Calculated properties

## Bi2PbO6 (P-31m)
optB88-vdW results
volume per atom: 16.8 A^3/atom